1. Al₂Cu₃Pt₃ (Pmmm): r2SCAN mass density 12.84 g/cm3, formation energy with respect to competing phases 35 meV atom⁻¹, cohesive energy 5.11 eV/atom, D(E_F) 0.22 per eV per atom